DFT results

1. trigonal Se4 Sn3 Te2 (space group P-3m1): r²SCAN+rVV10 density of states within about 0.2 eV of the Fermi level 0.161 states/eV per atom
2. hexagonal Ga1 Ge1 Ni2 (space group P63/mmc): AM05 density of states within about 0.2 eV of the Fermi level 0.316 states/eV per atom
3. orthorhombic Ag4 Al3 (space group Immm): r²SCAN+SOC density of states within about 0.2 eV of the Fermi level 0.241 states/eV per atom
4. tetragonal Fe2 La1 Si2 (space group I4/mmm): LDA (VWN) density of states within about 0.2 eV of the Fermi level 0.675 states/eV per atom